trigonal HfTaSnS$_{6}$ (P3m1), neutral Ta vacancy (VTa), 36-atom simulation cell | r²SCAN+D3(BJ) | density of states N(E) averaged over approximately E$_{F}$ ± 0.4 eV 0.190 states/eV per atom
hexagonal ScHfZr$_{6}$ (P-6m2), neutral Zr vacancy (VZr) (site 2 of 2), 24-atom simulation cell | HSE06 | density of states N(E) averaged over approximately E$_{F}$ ± 0.4 eV 0.728 states/eV per atom
Ba3SrPt2O9 (P-3m1), K substituting for Ba (9-fold site), 1 in 6 | vdW-DF-cx | density of states N(E) averaged over approximately E$_{F}$ ± 0.4 eV 0.677 states/eV per atom
hexagonal Ti$_{2}$AlO (P6$_{3}$/mmc), neutral O vacancy (VO), 32-atom simulation cell | PBEsol | density of states N(E) averaged over approximately E$_{F}$ ± 0.4 eV 0.596 states/eV per atom